Computed values

Formula, Symmetry, System, Theory, Remark, Result
SiH2I2 adsorbed on bare rutile TiO2(110), -, "coverage 0.87 per nm², intact", RPBE-D3//r2SCAN+rVV10, "not checked against measurements; depends on the slab's thickness; at best metastable, as a reacted form is lower in r2SCAN+rVV10", E_ads (negative for stable adsorption) -0.80 eV
BN, F-43m, "vacancy of N, net spin 1 μB at charge +2 and 0 μB at charge +1", r2SCAN, such values missed their lab check, "spectral width of the emission at T = 0 K (e⁻ capture, initial q = +2) 0.69 eV"
"germanium (111) surface, fully hydrogen-terminated with one H per top Ge atom, after adsorbing 4.8 H per nm²", -, 1.25 nm² cell, r2SCAN+rVV10, "a rebuilt layer, which a real surface needn't reach; this method missed its lab check on level shifts", highest occupied state of the slab's upper half relative to the vacuum level -4.62 eV; LUMO level of the upper half of the slab relative to vacuum -3.71 eV
zinc blende CdTe, F-43m, "complex of a H interstitial and a H interstitial, charge 0, D2d symmetry, local vibrational mode: the highest of 5, mainly a stretch of H-H", r2SCAN, -, mode kinetic energy fraction on one of the two defect H atoms 0.50; proportion of the vibrational mode's kinetic energy carried by the other atom of the defect's H pair 0.50; angular deviation from ⟨100⟩ of the motion of the other atom of the defect's hydrogen pair 2 °
adlayer of TiCp on Si/Ti-terminated Ti5Si3(0001), -, 1.44 nm² cell, rev-vdW-DF2, -, work function of the adsorbate-covered surface at 2.1 per nm² 4.15 eV; work function of the adsorbate-covered surface at 3.5 per nm² 3.71 eV
α-cristobalite SiO2(101) with 4.9 single silanols per nm², -, "band of the Si-O stretch of OH bonded to Si (mixed with the motion of the slab's own bonds; bend of OH bonded to Si; the higher in wavenumber of 2 such; 4 modes per cell) at the reacting site after the step O-H* + MoCl5 → O-MoCl4* + HCl, 1.6 nm² cell", r2SCAN+rVV10, not checked against measurements; the product may have lower forms, infrared band strength per cell for out-of-plane polarisation 330 km/mol
polar orthorhombic ZrO2 (space group Pca2_1) with 6.25% of the cations replaced by La and 6.25% by Nb, -, "(001) film at +2% biaxial strain, one quasi-random Zr28La2Nb2O64 cell, uniform polarization reversal with oxygen crossing the cation planes, through Pbcm", PBEsol, the same calculation in r2SCAN+rVV10 missed its lab check; real films switch at far lower fields, "ideal coercive field from the steepest point of the switching energy profile, forward 13.8 MV/cm; intrinsic coercive field for backward switching, from the steepest slope of the energy path 13.8 MV/cm"
a-GaZnO (Ga:Zn = 1:1), -, "Ga atom (bonded to 4 O at 1.82 to 1.89 Å) (the higher in coupling of 2 such), defect-free, quenched sample 6", HSE06 on r2SCAN geometries, such values missed their lab check; a learned potential made the glass, C_Q (e²qQ/h) of ⁷¹Ga 16.4 MHz